First-principles data

| crystal | case | functional | remark | upper bound of the ALD temperature window, 50–400 °C scan [°C] |
|---|---|---|---|---|
| EBCHDRu/O3 thermal ALD process for Ru on Ru(0001) | doses: 10 Pa for 2 s then 100 Pa for 10 s, with 5 s purges, PhEt: ethylbenzene, chd: 1,3-cyclohexadiene | a mean-field microkinetic model on optB88-vdW//rev-vdW-DF2 (worse than guessing on published processes) | this model missed its lab check; the model has no sink for the precursor's carbon, so any that stays limits growth; no sign that the precursor is stable | 400 |
| thermal Rh ALD on Rh(111) (Rh(hfac)(CO)2/purge/NH3/purge/H2/purge) | doses: 10 Pa for 2 s then 100 Pa for 10 s then 100 Pa for 10 s, with 5 s purges, hfac: hexafluoroacetylacetonate | a mean-field microkinetic model on r2SCAN+rVV10//rev-vdW-DF2 (worse than guessing on published processes) | this model missed its lab check; the model has no sink for the precursor's carbon, so any that stays limits growth; no sign that the precursor is stable; the slab's lower magnetic state isn't used | 400 |
| thermal ALD of Ir on Ir(211) from IrCp(CO)2, then H2 | doses: 10 Pa for 2 s then 100 Pa for 10 s, with 5 s purges | a mean-field microkinetic model on RPBE//rev-vdW-DF2 (worse than guessing on published processes) | this model missed its lab check; every site acts as a step edge in the model; the precursor already loosens a ligand as it lands; the model has no sink for the precursor's carbon, so any that stays limits growth; no sign that the precursor is stable; the window has gaps | 400 |